Simulation summary

r2SCAN run on Cu [Fm-3m], (111) surface, 12.6 Å film finished: work function φ = 4.80 eV; vs experiment: work function 4.76 eV ((111) face, photoelectric)
PBE run on NiAs-type titanium(II) sulfide, (10-10)-oriented surface, 8.5 Å thick film finished: work function φ = 3.89 eV